Simulation summary

Q: What does r2SCAN+rVV10 + harmonic transition-state theory on rescaled rev-vdW-DF2 geometries and vibrations give for O in-diffusion at Sc-terminated ScSi(010) (axes c < a < b, 1.7 O atoms/nm², from its most stable site up to 2.15 Å deep to that 2.15 to 4.3 Å deep) (remark: not checked against measurements; run without spin, though it may be magnetic)?
A: The log₁₀ rate constant (s⁻¹) at 200 °C is 9.5, the log₁₀ rate constant (s⁻¹) at 300 °C is 10.2 and the log₁₀ rate constant (s⁻¹) at 400 °C is 10.6.

Q: What does r2SCAN+rVV10 + harmonic transition-state theory on rescaled rev-vdW-DF2 geometries and vibrations give for bulkward diffusion of O at ε-TaN(10-11) (N termination) (adsorbed oxygen at 9.5 atoms per nm² (8 per cell), only the most loosely bound atom leaving the adlayer, from its most favorable surface site to its most favorable site at most 2.15 Å below the surface) (remark: not checked against measurements; the layer reconstructs the surface, and other reconstructions may be lower; metastable, as a structure with a displaced host atom lies lower; the highest saddle may be that of a move along the surface; the saddle leads to a state with a displaced host atom)?
A: The log₁₀ rate constant (s⁻¹) at 200 °C is -12.5, the log₁₀ rate constant (s⁻¹) at 300 °C is -8.0 and the log₁₀ rate constant (s⁻¹) at 400 °C is -4.8.

Q: What does r2SCAN+rVV10 + harmonic transition-state theory on rescaled rev-vdW-DF2 geometries and vibrations give for O in-diffusion at Si-terminated ZrSi2(021) (c shortest, b longest, most weakly held atom of an adsorbed O layer, 4.9 atoms per nm² (3 per cell), remainder left on the surface, surface minimum to subsurface minimum (≤ 2.58 Å), both lowest-energy sites) (remark: not checked against measurements)?
A: The log₁₀ rate constant (s⁻¹) at 200 °C is -6.9, the log₁₀ rate constant (s⁻¹) at 300 °C is -3.5 and the log₁₀ rate constant (s⁻¹) at 400 °C is -1.0.

Q: What does r2SCAN+rVV10 + harmonic transition-state theory on rescaled rev-vdW-DF2 geometries and vibrations give for outward diffusion of F at the Al-terminated NiAl(100) surface (the most weakly bound atom of an adsorbed layer of 4.5 F atoms/nm² (3 per cell), with the others left on the surface, from its most stable site 2.15 to 4.3 Å deep to that up to 2.15 Å deep) (remark: not checked against measurements)?
A: The log₁₀ rate constant (s⁻¹) at 200 °C is 11.1, the log₁₀ rate constant (s⁻¹) at 300 °C is 11.4 and the log₁₀ rate constant (s⁻¹) at 400 °C is 11.6.

Task: estimate the rev-vdW-DF2 + harmonic transition-state theory result for outward migration of H at the FM Co(0001) surface (re-emergence of the weakest-bound H (14.7 nm⁻², 7/cell) from the most stable site up to 2.15 Å under the surface to the most stable surface site, other adatoms remaining on top, no tunneling) (remark: not checked against measurements; the saddle leads to a state with another adatom moved).
Answer: log₁₀ rate constant (s⁻¹) at 200 °C 10.4, log₁₀ rate constant (s⁻¹) at 300 °C 10.9 and log₁₀ rate constant (s⁻¹) at 400 °C 11.2